Calculated properties

* rhombohedral KAsTe2 (R3m, rhombohedral): PET-MAD-S 1.6+D3(BJ) (machine-learned potential) bulk modulus 33 GPa
* Zr2Pt (Immm): HSE06 hybrid DFT bulk modulus 147 GPa
* PdB (P-3m1): GGA-PBEsol bulk modulus 201 GPa
* tetragonal Mg2PbSiP4 (I-4, tetragonal): rVV10 bulk modulus 58 GPa